crystal  theory  remark  E$_{ads}$(dissociated O$_2$, adjacent fragments, RPBE) [eV]
CsCl-type OsTi(110) slab  RPBE  on (110), next to Os and Ti  -6.80